Computed values

r2SCAN meta-GGA run on normal spinel MgAl₂O₄, Y replacing Mg finished: yttrium Bader net charge at a total defect charge of +1 = 2.20 e